* zirconium impurity at the CSL Σ5 (210)[001] symmetric tilt boundary in fcc copper, most stable site, one solute atom per 0.86 nm²: r2SCAN nearest Cu neighbour distance from the Zr solute 2.60 Å, atoms-in-molecules (AIM) charge of the Zr solute atom 1.63 e, atomic volume of the Zr solute (Voronoi) 14.9 Å^3